Computed values

[r²SCAN] an O vacancy with added H near the interface of SiO2 on Si(001), 0.3 Å into the Si from interface 1 (remark: one site in one model; shallow levels aren't counted; its depth differs with its charge): thermodynamically stable charge state with the Fermi level at the Si valence band maximum = 1 e, equilibrium charge state at E_F = E_C in Si = 0.00 e
[HSE] near-interface V_O in a Hf₀.₅Zr₀.₅O₂/SiO₂/Si(001) heterostructure, 0.1 Å into amorphous Hf₀.₅Zr₀.₅O₂ from interface 2, the first SiO₂/Hf₀.₅Zr₀.₅O₂ interface (remark: one site in one model; shallow levels aren't counted; the defect moves or rebonds away from this site; includes a wider rearrangement of the stack; a lower state of another sort isn't counted; a lower structure may be missing): thermodynamically stable charge state with the Fermi level at the Si valence band maximum = 2 e, equilibrium charge state at E_F = E_C in Si = 0.00 e